Simulation summary

Q: What does r2SCAN+rVV10 give for CaNi in R-3m?
A: The G is 17 GPa and the Young's modulus E is 43 GPa.

Q: What does r2SCAN+rVV10 give for Zn2Sn2Sb3N in C2?
A: The K_0 is 62 GPa.

Q: What does r2SCAN give for Li6HfZr2N6 in P-31m?
A: The K_0 is 144 GPa.

Task: estimate the r2SCAN result for Sr2MnAs2 in Ibam.
Answer: calculated density 4.62 g/cm³, formation energy with respect to competing phases -47 meV atom⁻¹ and cohesive energy of the solid 3.69 eV per atom

Q: What does r2SCAN give for Bi3Cd5O12 in P-62m?
A: The K_0 is 119 GPa.

Task: estimate the r2SCAN result for GaSiO3 in P-31m (remark: without LO-TO splitting).
Answer: highest optical phonon frequency at Γ 828 cm^-1

Q: What does r2SCAN give for double perovskite La2MgSnO6?
A: The V/N is 13.0 Å³/atom.

Q: What does HSE06 give for BaSnCl2F2 in P4mm?
A: The V/N is 21.7 Å³/atom.

Q: What does r2SCAN+rVV10 give for breyite (CaSiO3) in P-1?
A: The total magnetic moment per atom is 0.00 Bohr magnetons per atom.

Task: estimate the r2SCAN result for Sc2Pt2Sn in P4/mbm.
Answer: total magnetic moment per atom 0.00 Bohr magnetons per atom

Q: What does HSE06 give for La6WO12 in R-3?
A: The theoretical lowest direct bandgap is 4.75 eV, the bandgap calculated with spin–orbit coupling (SOC) is 4.63 eV, the calculated density is 6.64 g/cm³ and the formation energy with respect to competing phases is -7 meV atom⁻¹.

Q: What does r2SCAN give for neutral V_Sb in SrPd4Sb2 in P42/mnm (Sb-rich)?
A: The formation energy E_f is 2.11 eV.